First-principles data

crystal; symmetry; system; theory; remark; result
BaSr₃Cl₄I₄; #107; same cell size and shape as BaSr₃Cl₄Br₄; DD-r²SCANH; -; computed E_g 4.61 eV
PbCdSe₂; #166; +2% strain applied along the [0001] axis; GW (G0W0@r²SCAN); -; computed minimum direct band gap 1.415 eV
RbLiCl₂; #129; +0.8% strain applied along the [001] axis; LDA (VWN); -; computed minimum direct band gap 4.804 eV
BaTl₂S₂Se₂; #66; -; PBEsol; -; "hole conductivity effective mass (directional harmonic mean) 0.607 m_0; G_H 14.66 GPa; polycrystalline Young's modulus (Hill) 37.73 GPa; ν_VRH 0.287; longitudinal acoustic velocity (polycrystalline average) 2.826 km/s"
MgPt₂In; #139; under biaxial strain of +3% in the (001) plane, other dimensions fixed; HSE06; -; lowest Γ-point phonon frequency excluding acoustic modes (imaginary reported as negative) 58.06 cm-1
Li₂InAlSeS₃; #1; ε_biax = +0.8% in the (001) plane; PET-MAD-S 1.6 (machine-learned potential); without LO-TO splitting; highest Γ-point phonon frequency 429 cm-1
PbSn₄Te₅; #166; -; HISS; doubtful; hole conductivity effective mass (directional harmonic mean) 0.047 m_0
CaY₂SbN; #123; -; SG4; -; formation energy -1.09 eV atom⁻¹